Computed values

| compound | space group | system | method | result | experiment |
|---|---|---|---|---|---|
| monoclinic ordered Ta₀.₅Nb₀.₅C | C2/m | - | r²SCAN | crystallographic density D_x 11.04 g/cm^3; avg. NN distance r_NN 2.218 Å; length of lattice vector a 10.50 Å; b-axis lattice constant 3.168 Å; c 8.937 Å; ∠(a, c) of the conventional cell 115.2 deg | - |
| wurtzite CdSe | - | at 2 GPa | r²SCAN | crystallographic density D_x 5.679 g/cm^3; avg. NN distance r_NN 2.628 Å; average distance from the Cd site to its 4 nearest neighbors 2.629 Å | CdSe (P63mc) at ambient pressure: density = 5.74 g/cm³ (300 K) |